Computed values

Task: estimate the DFT (r2SCAN) result for Nb4VS8 (P63/mmc).
Answer: shear elastic modulus 64.9 GPa, Young modulus 156 GPa, Poisson's ratio 0.20, calculated density 4.76 g cm⁻³, modulus of hydrostatic compression 84.6 GPa and A^U 0.21